{"formula": "FrLiS", "sg": "P4/nmm", "xc": "r2SCAN+rVV10 shifted to the HSE06 gap", "direct-transition absorption onset at α = 1 × 10⁴ cm⁻¹ [eV]": 3.29, "calculated excess of the optical onset over the energy gap [eV]": 0.05, "direct-transition absorption onset at α = 10 × 10⁴ cm⁻¹ [eV]": 3.99, "589 nm absorption coefficient due to k-conserving transitions [per μm]": 0.00, "theoretical maximum power conversion efficiency of a 0.5 μm thick solar cell from direct absorption [%]": 2.3}
{"formula": "CH6LiN5O5", "sg": "P2_1/c", "xc": "r2SCAN+rVV10 shifted to the HSE06 gap", "direct-transition absorption onset at α = 1 × 10⁴ cm⁻¹ [eV]": 4.74, "calculated excess of the optical onset over the energy gap [eV]": 0.03, "direct-transition absorption onset at α = 10 × 10⁴ cm⁻¹ [eV]": 4.74, "589 nm absorption coefficient due to k-conserving transitions [per μm]": 0.00, "theoretical maximum power conversion efficiency of a 0.5 μm thick solar cell from direct absorption [%]": 0.0}
{"formula": "NaLi2CoH6", "sg": "P-3m1", "xc": "r2SCAN shifted to the HSE06 gap", "direct-transition absorption onset at α = 1 × 10⁴ cm⁻¹ [eV]": 4.71, "calculated excess of the optical onset over the energy gap [eV]": 0.54, "direct-transition absorption onset at α = 10 × 10⁴ cm⁻¹ [eV]": 6.44, "589 nm absorption coefficient due to k-conserving transitions [per μm]": 0.00, "theoretical maximum power conversion efficiency of a 0.5 μm thick solar cell from direct absorption [%]": 0.0}
{"formula": "Pb6O(BO3)3F", "sg": "Pbcm", "xc": "r2SCAN shifted to the HSE06 gap", "direct-transition absorption onset at α = 1 × 10⁴ cm⁻¹ [eV]": 4.05, "calculated excess of the optical onset over the energy gap [eV]": 0.20, "direct-transition absorption onset at α = 10 × 10⁴ cm⁻¹ [eV]": 4.52, "589 nm absorption coefficient due to k-conserving transitions [per μm]": 0.00, "theoretical maximum power conversion efficiency of a 0.5 μm thick solar cell from direct absorption [%]": 0.1}